We ran the Bethe-Salpeter equation (on r2SCAN's bands) on K15N16O16ClF32 (P1) and found that its S_1 exciton binding energy (BSE) is 2.500 eV and its E(S_1) − E(T_1) is 1356.1 meV. We ran the Bethe-Salpeter equation (on r2SCAN's bands) on La11Nb4O28Tl (Pm) and found that its S_1 exciton binding energy (BSE) is 0.623 eV, its total oscillator strength per unit volume of the lowest-energy bright exciton is 0.17 per nm³, its lowest bright exciton oscillator strength for optimally polarised light is 0.5 per nm³ and its E(S_1) − E(T_1) is 548.3 meV. When Ba8O87P16PoTa16 (R3) (gap: HSE06) is calculated with the Bethe-Salpeter equation (on r2SCAN's bands), the S_1 exciton binding energy (BSE) is 0.612 eV and the E(S_1) − E(T_1) is 8.3 meV. We ran the Bethe-Salpeter equation (on r2SCAN's bands) on orthorhombic perovskite scandium aluminate and found that its S_1 exciton binding energy (BSE) is 0.919 eV, its energy separation from S_1 to the first bright excitonic state is 94 meV, its offset above S_1 of the lowest singlet exciton that is not optically dark is 94 meV and its E(S_1) − E(T_1) is 104.0 meV.